DFT results

Au2Ge2BiSb [Pm]; HSEsol (remark: doubtful: it relaxed to a cell whose proportions differ from the given one's by over 8%; without LO-TO splitting); highest optical phonon frequency at Γ: 162 cm-1
NaGaSe2 [P-3m1]; PBEsol (remark: doubtful); static k value: 20
Cd1 In2 Mg9 [P-3m1]; r2SCAN; lowest zone-center optical phonon frequency (negative if imaginary): 72.42 cm-1
Cd1 Se3 Te1 Zn3 [Pmm2], +1.2% uniaxial strain along [010]; LDA; E(ε) − E(0): 0.769 meV per atom; uniaxial stress σ (positive in tension): 0.835 GPa
K5 Li1 O2 Po1 [P4/mmm]; r2SCAN; static k value: 7
Mn3Co4Ge2 [P-3m1]; PET-OMat-S (machine-learned potential); lowest zone-center optical phonon frequency (negative if imaginary): 115.5 cm-1
Mo1 Zr3 [Immm]; HSE06; lowest zone-center optical phonon frequency (negative if imaginary): -30.64 cm-1
Au8 Hf1 Sc1 Zn2 [P-1]; r2SCAN (remark: without LO-TO splitting); highest optical phonon frequency at Γ: 230 cm-1